crystal & case & method & shortest bond length between an Zn atom of the adsorbate and an O atom of the surface [Å] & minimum H-bond length, surface O-H···Cl (H···acceptor distance) [Å] & largest Zn-Cl bond length change upon adsorption [Å] \\
\hline
ZnCl₂ on the hydroxylated (0001) face of alpha-phase Al₂O₃ bearing 15.3 bridging OH nm⁻² & associative (non-dissociative) adsorption at 0.73 nm⁻² & r2SCAN+rVV10 & 2.06 & 2.06 & 0.139 \\